formula, space group, case, functional, theoretical band gap [eV], measured
tetragonal SeO2, P42/mbc, -, MGGAC, 4.4, -
α-WC, -, -1.5% biaxial strain parallel to (11-20), HSE06, 0.0, "unstrained WC (P-6m2): band gap 0 eV (a metal, no gap)"